Computed values

| Compound | Space group | Case | Method | Remark | Computed band gap [eV] |
|---|---|---|---|---|---|
| tetragonal Cd1 Te4 Zn3 | P-4m2 | +1.6% biaxial strain parallel to (001) | CAM-B3LYP | - | 4.3 |
| GaAlN2 | P3m1 | -1.2% biaxial strain in the (10-10) plane | HSE06 | - | 4.3 |
| KMg2Cd2P3 | R-3m | - | HISS | - | 1.7 |
| monoclinic Cu6 In2 Rh3 Sn1 | C2/m | - | r2SCAN+D3(BJ)-ATM | - | 0.0 |
| HgGa4P4Se | R3m | +1.5% biaxial strain in the (0001) plane, other dimensions held | DD-r2SCANH+SOC | - | 1.5 |
| cubic Fe1 Ru3 Sc4 | Im-3m | - | HSE06 | - | 0.0 |
| Cu2HgSnSTe3 | Cm | at 1.5 GPa | HSE06 | doubtful | 0.5 |
| monoclinic Ba2 Ca1 O3 | C2/c | - | PBEsol | - | 3.2 |